DFT results

Formula	Space group	System	Functional	Remark	Result
Mn13Si3	P4mm	-	r²SCAN	the magnetic order is undecided	magnetization M 0.0 μB per atom
In2GeTe6	C2/c	H_i	the study of a defect (r2SCAN+rVV10, against HSE06's band edges)	-	defect formation energy at mid-gap under the most favorable growth conditions 0.84 eV